DFT results

With DFT (PBEsol), we obtain for tetragonal PbSiGe2 (P-4m2) a volume of 26 Å³/atom.